4H-SiC [#186], tungsten in an interstitial position, 4H polytype, charge +1, spin 1/2, about C3v symmetry, nucleus: W with 6 C at 2.19 to 2.31 Å and 6 Si at 2.21 to 2.55 Å, part of the defect and with the most spin
functional: PBEsol on HSE06 geometries
remark: transition-metal guests' couplings missed their lab check; the orbital term is left out, and may be large; the isotropic part lacks core polarization
axial ¹⁸³W hyperfine coupling b (A∥ = a + 2b): 16.8 MHz